First-principles data

Compound, Symmetry, Case, Theory, Surface formation energy [J/m^2]
monoclinic TiWO5, "Cm, no. 8", "(0 1 0) facet, 9.4 Å film", PET-OMat-S (machine-learned potential), 0.71